First-principles data

a-SiO2 (4.1 Si-CH3/nm²), etch step (*O)3Si(CH3) + HCl(g) → (*O)3SiCl + CH4(g) (HCl replacing CH3), Si site with initial Si-O bond lengths of 1.61, 1.64 and 1.66 Å and Si-C of 1.84 Å, cleavage of the 1.84 Å bond, 1.45 nm² surface cell; r2SCAN+rVV10 (remark: one patch of a glass that a learned potential made; one site of one small amorphous model); slab HOMO energy vs. vacuum before the reaction step: -7.25 eV; pre-reaction lowest unoccupied energy level of the slab with respect to vacuum: -1.11 eV; change in outward dipole moment per cell from the initial surface to the transition state: -0.46 e Å